Q: What does optB88-vdW on rev-vdW-DF2 geometries give for an ordered monolayer of the phosphonic acid C6H7O3P (R-PO(OH)2 → RPO3H* + ½ H2, R = phenyl) on bare Ni(111) (3.21 molecules per nm², 1 per cell) (remark: not checked against measurements)?
A: The reaction energy per molecule (from the uncoated surface and the gas, negative if favourable) is -1.95 eV.

Task: estimate the optB88-vdW on rev-vdW-DF2 geometries result for an ordered monolayer of the silanetriol C10H7F17O3Si (O-H* + R-Si(OH)3 → O-Si(OH)2R* + H2O, R = 1H,1H,2H,2H-perfluorodecyl) on hydroxylated monoclinic-phase ZrO2 (-111), bridging OH density 4.5 per nm² (2.25 molecules per square nanometre, with 1 in the computational cell) (remark: not checked against measurements; the silanes aren't cross-linked; protons moved, so the layer isn't quite the equation's product; includes a rearrangement of the surface).
Answer: reaction energy per molecule (from the uncoated surface and the gas, negative if favourable) -2.68 eV